Calculations on CsLuCdTe3 in Cmcm, No. 63 with hybrid DFT (HSE06) yield an electronic permittivity of 5.94, a refractive index of 2.44, a birefringence of 0.399, a reflectance below the gap of 0.175 and an electronic polarisability of 32.2 Å³ per formula unit.

With r2SCAN + SOC, we obtain for electrons in BaSn2S5 in Pccn a Seebeck coefficient at 600 K (doping 1e+18 per cm³) of -558 μV/K, a Seebeck coefficient at 600 K (doping 1e+19 per cm³) of -364 μV/K, a Seebeck coefficient at 600 K (doping 1e+20 per cm³) of -201 μV/K and a Seebeck coefficient at 600 K (doping 1e+21 per cm³) of -102 μV/K.

With r2SCAN and r2SCAN+rVV10, we obtain for BiSbTe2S in R3m, No. 160 a static dielectric constant of 84.8.

Calculations on CsDyMo2O8 in P2/c, No. 13 with DFT (r2SCAN) (remark: 4f levels left out) yield an energy above hull of 0.0 meV/atom and a density of 5.28 g/cm³.